[RPBE ΔSCF on r2SCAN+rVV10 geometries] clean C54 TiSi2(001) surface, surface Ti atom (bonded to H and 8 Si, and to C and Ga of the adsorbate; 0.1 Å above the adsorbate-free surface's top heavy atom) beside intact adsorbed GaMe3, areal coverage of 0.64 per square nanometer (remark: its lab check passed, but had no case like this; the thin slab distorts; the surface is metastable, as it has a lower form; its calibration, in a metal, may not carry over; at best metastable, as a reacted form is lower): BE(Ti 2p3/2) relative to the Fermi edge with single-line experimental calibration = 454.01 eV
[PBEsol ΔSCF on r2SCAN+rVV10 geometries] TiN(111), with a full layer of O in the places of the next N, and H on one O in three, surface Ti atom (bonded to 3 O, and to O of the adsorbate; 0.7 Å above the adsorbate-free surface's top heavy atom) beside reacted N2O (split into N2 (with no bond to the surface) and O (on Ti)), coverage 1.08 per nm² (remark: its lab check passed, but had no case like this; an idealized termination; its calibration, in a metal, may not carry over; other products may be lower): BE(Ti 2p3/2) relative to the Fermi edge with single-line experimental calibration = 455.37 eV